Calculated properties

[a collision-limit estimate on CCSD(T)//PBE0-D3(BJ)] gas-phase reaction TiCl4(SMe2) → TiCl4 + Me2S (remark: not checked against measurements): log10(k∞,max/s⁻¹) at 200 °C = 12.4
[r2SCAN] elemental silicon (Si), Os_i, in its lowest form at each charge: isotropic elastic dipole in charge state +2 with the Fermi level at the VBM (positive for lattice expansion) = 1.5 eV
[transition-state theory on rev-vdW-DF2//r2SCAN+rVV10] Mo (110), bare, reaction aniline → NHPh* + H* (by N-H scission), 1.12 nm² cell, gas at 10 Pa (remark: this method missed its lab check on sticking probabilities): Arrhenius activation energy referenced to the adsorbed state at 250 °C = 0.73 eV, log10[k(250 °C)/s⁻¹] for the adsorbed precursor state reacting = 6.4, log10 kr (reverse reaction, kr in s⁻¹) at 250 °C = 3.1, log10 of the fraction of impinging molecules that react at 250 °C = 0.0
[r2SCAN+rVV10] amorphous ZrO2 network, one He atom, at one cell's lowest site, centred 2.34 Å from the nearest atom of the undisturbed glass, closest contact He to O 2.43 Å, at rest (remark: a learned potential made the glass): harmonic vibrational frequency of the guest's highest mode with the glass atoms frozen = 340 cm^-1, 2nd highest harmonic frequency from the guest-only partial Hessian = 300 cm^-1, 3rd highest harmonic frequency of the guest (host atoms fixed) = 250 cm^-1
[ωB97M-V//r2SCAN+rVV10] H2S molecule adsorbed on an amorphous Si2N2O surface bearing 1.7 NH2, 3.4 OH and 3.4 NH per square nanometer, coverage 0.85 per nm², intact (remark: not checked against measurements; one small patch, and a learned potential made the glass; the surface is metastable, as it has a lower form): adsorption energy E_ads (negative = exothermic) = -0.38 eV
[HISS] Si vacancy (V_Si) near the interface of SiO2 with the polar basal faces of 4H-SiC, 5.8 Å into the 4H-SiC from interface 1, the Si face, (0001), of 4H-SiC against SiO2, at a site bonded to 4 C (remark: one site in one model; the defect moves or rebonds away from this site; the same calculation in HSE06 missed its lab check): effective correlation energy U_eff at charge state +1 = 0.75 eV, effective correlation energy U_eff at charge state 0 = 0.38 eV, effective correlation energy U_eff at charge state -1 = 0.08 eV
[harmonic transition-state theory on r2SCAN+rVV10//rev-vdW-DF2] adsorbed-state dissociation Al(N(CH3)2)F2* → AlF2* + N(CH3)2* on RhAl(110) terminated by both Al and Rh (remark: the same calculation in rev-vdW-DF2 missed its lab check on barriers): log10 kf(200 °C) in s⁻¹ = 5.1, log10 kf(300 °C) in s⁻¹ = 6.5, log10 kf(400 °C) in s⁻¹ = 7.5, log10 of the site-normalized backward rate constant in s⁻¹ at unit coverages, 300 °C = 9.5, log10 γ at 300 °C, γ = reaction probability per gas-surface collision = 0.0
[RPBE//rev-vdW-DF2] the reaction CH3CH2CH2CH3* → CH3CH2CH2CH2* + H* on Si-terminated Mo3Si(110) (remark: the barrier may be too low, as DFT didn't follow the whole path; the reactant is unbound in this method, so this means little): energy barrier for the surface reaction from the adsorbed initial state = 1.34 eV
[HSE06] O-deficient site (V_O) with added N close to the a-HfO2/a-In3GaZn2O8 interface, 0.1 Å into the amorphous HfO2 from interface 1 (remark: one site in one model): net magnetic moment (spin only) in charge state 0 = 1 μ_B, nearest-neighbour distance of the N atom (N–Zn), q = 0 = 1.933 angstrom, q_IAO(N), charge state 0 = -0.87 e, maximum Hirshfeld spin moment on a single atom (N), charge state 0 = 0.71 μ_B
[r2SCAN-D4//PBE0-D3(BJ)] gaseous CrF4: E(BS singlet) − E(triplet) = 68.5 kJ/mol
[rev-vdW-DF2 with HSE06 band edges] B-Ta2O5 (C2/c), Ag on Ta's site, with the pure elements as reservoirs (remark: not checked against measurements): ΔHf (EF = E_VBM + Eg/2) = 11.33 eV, favored charge state for the Fermi level at the gap center = -3 e
[CCSD(T)//ωB97X-D3(BJ)] loss of PH3 from AlH(PH3) to give AlH in the gas phase (remark: not checked against measurements): 0 K bond dissociation energy = 0.21 eV
[r2SCAN+rVV10] W (110), bare, reaction MoCl5 → MoCl4* + Cl* at a full inhibitor layer of trichloro(propyl)silane (bound by Si(nPr)Cl3 → SiC3H7* + 3 Cl*; 1.3 per nm²), less one molecule per cell,, 1.48 nm² cell (remark: not checked against measurements; the inhibitors move aside, over an unknown barrier): transition-state energy referenced to the reactants at infinite separation = -6.92 eV, transition-state destabilization by the inhibitor (positive if raised), inhibited minus uninhibited surface at their respective best sites = -0.16 eV
[ωB97M-V//ωB97X-D3(BJ)] gaseous B(CH2SiMe3)Cl2, name: dichloro(trimethylsilylmethyl)borane: energy of the relaxed cation relative to the cation at the neutral geometry = -0.83 eV
[HSE06] InGaZnO4 (P2/m), interstitial Ga, Ga and Zn ordered in rows, charge +2, spin 1/2, about Cs symmetry, nucleus: O with 1 Ga at 1.91 Å, 1 Zn at 2.08 Å and 2 In at 2.22 Å, 2.96 Å from the atom with the most spin, mean of 2 alike (remark: this charge is never the stable one): p contribution to the site's PAW-sphere spin magnetisation = 0.060 electrons
[PBEsol ΔSCF on r2SCAN geometries] 4H-carborundum (P6_3mc), C_i-N_i, 4H polytype, charge -1, on the C site with 4 Si at 1.89 Å, atom: C with 2 C at 1.52 to 1.56 Å and 2 Si at 1.72 to 1.97 Å, part of the defect (remark: such values missed their lab check): C 1s core-level binding energy shift relative to the average over C sites in the perfect crystal = -0.94 eV